With SOGGA, we obtain for neutral Ni on the As site in SrNi4SbAs2 (space group P4/mmm) (32 atoms/cell) a N(E) within ~0.4 eV of E_F of 0.788 states/eV per atom. With r²SCAN, we obtain for NbAuAl (space group P6_3/mmc) a N(E) within ~0.4 eV of E_F of 0.633 states/eV per atom. Calculations on a Mo substitutional on vanadium (site 3 of 3) in Ta4V3Rh (space group P4/mmm) (site fraction 1/12) with mBEEF yield a N(E) within ~0.4 eV of E_F of 1.025 states/eV per atom. Calculations on a Ca substitutional on Sr in SrPdIn4 (space group P2_1/m) (site fraction 1/4) with r²SCAN (remark: doubtful) yield a N(E) within ~0.4 eV of E_F of 0.371 states/eV per atom. With TASK, we obtain for Fe3Al (space group Fm-3m) a N(E) within ~0.4 eV of E_F of 0.694 states/eV per atom, a spin polarisation of the electronic states near the Fermi level of -57.91 % and a largest local magnetic moment (spin contribution) of 2.752 Bohr magnetons. When it is measured, the ordered moment is 2.14 μB (ordered bcc, for Fe, Fe site with eight Fe neighbours). Calculations on Sb substituting for As (8-fold site) in Ta2As3P (space group C2/m) (1 in 18) with HSE06 yield a N(E) within ~0.4 eV of E_F of 0.085 states/eV per atom. Calculations on Sc4PdZnAl2 (space group R-3m) with r2SCAN+D3(BJ) yield a N(E) within ~0.4 eV of E_F of 0.584 states/eV per atom. With GFN1-xTB (tight binding), we obtain for NbMoS2Se2 (space group Pmm2) a N(E) within ~0.4 eV of E_F of 0.814 states/eV per atom. With HSE06, we obtain for a neutral Sc monovacancy (next to 2 C and 1 O) in Sc8C3O (space group R-3m) (48 atoms/cell) a N(E) within ~0.4 eV of E_F of 0.376 states/eV per atom. With r2SCAN+SOC, we obtain for Sn3Si5C6Ge2 (space group R3m) a N(E) within ~0.4 eV of E_F of 0.121 states/eV per atom. With rMS-RPBEl, we obtain for Co2HfSi2 (space group I4/mmm) a N(E) within ~0.4 eV of E_F of 0.466 states/eV per atom. Calculations on a neutral B interstitial in Rh2Pd (space group P-3m1) (27-atom cell) with GGA-PBEsol yield a N(E) within ~0.4 eV of E_F of 1.443 states/eV per atom.